Calculated properties

Within M08-SO, ZrAg2Cl6 (R-3, #148) (+1% biaxial strain in the (0001) plane) is found to have a calculated band-gap energy of 6.96 eV.
Within LDA, VCuPd2 (P4/mmm) is found to have a calculated band-gap energy of 0.00 eV.
Within HSE12, PtKF6 (R-3, #148) is found to have a calculated band-gap energy of 0.00 eV.
GaInKNaF6 (F-43m, #216) was studied in M06-SX, where its calculated band-gap energy equals 5.39 eV.
Within r2SCAN+D3(BJ)-ATM, Li3Fr2IBr4 (Cm, #8) is found to have a calculated band-gap energy of 4.24 eV.
HfZrB4 (Immm) was studied in BEEF-vdW, where its calculated band-gap energy equals 0.00 eV.
ZnBaO2 (Cmcm, #63) (+2% biaxial strain in the (010) plane) was studied in rSCAN, where its calculated band-gap energy equals 2.71 eV.
Within vdW-DF-C09, AuPtLaZn (R3m, #160) (on the lattice of MgLaPtAu) is found to have a calculated band-gap energy of 0.00 eV.
MgSn2S3 (Immm) was studied in AM05 (remark: doubtful: the gap is so narrow that the bands may be crossed or inverted), where its calculated band-gap energy equals 0.14 eV.
Within WC, Zn2CdMgTe4 (P3m1, #156) is found to have a calculated band-gap energy of 0.80 eV.
MoTa2Se4Te2 (P3m1, #156) (-3.6% uniaxial strain along [11-20]) was studied in HISS, where its calculated band-gap energy equals 0.00 eV.
Within DD-RSH-CAM, PtTiSi (F-43m, #216) (+3% biaxial strain in the (110) plane) is found to have a calculated band-gap energy of 1.17 eV.